crystal & space group & theory & remark & formation energy [eV per atom] \\
\hline
ScRhPtSn & I-4m2 & LAK & doubtful: it includes the strain energy of another functional's geometry & -0.9 \\